We ran PET-MAD-S 1.6+D3(BJ) (machine-learned potential) on post-perovskite MgGeO3 (Cmcm) (+1% biaxial strain in the (010) plane) and found that its E_strain is 2.600 meV per atom and its average of the two in-plane principal stresses (tension taken as positive) is 4.606 GPa. When CuIn2 (P4/mmm) is calculated with r2SCAN+rVV10, the enthalpy of formation is 0.0 eV/atom. When rhombohedral YZnPO (#166) is calculated with HISS, the calculated minimum vertical band gap is 2.358 eV. We ran SevenNet-l3i5 (machine-learned potential) on Ag2InGa (P4/mmm) and found that its cell volume per atom is 20 Å³/atom.